V6RhIr (Pm-3, #200)
functional: DFT (r2SCAN)
ε″ (interband, 0.5 eV): 77
ε″ (interband, 0.75 eV): 94
ε″ (interband, 1 eV): 53
ε″ (interband, 1.25 eV): 52
ε″ (interband, 1.5 eV): 56
ε″ (interband, 2 eV): 40

SrTiV2O8 (C2/c, #15)
functional: DFT (r2SCAN)
atomic volume: 14.2 Å3/atom

Ta4Pd3S16 (C2/m, #12)
functional: r2SCAN+rVV10
orbital-resolved DOS at EF for Pd 4d (eV⁻¹ per Pd atom): 0.067
orbital-resolved DOS at EF for Ta 5d (eV⁻¹ per Ta atom): 0.22
orbital-resolved DOS at EF for S 3p (eV⁻¹ per S atom): 0.084

Sc2Ti (C2/m, #12)
functional: DFT (r2SCAN)
E_form: 0.06 eV atom⁻¹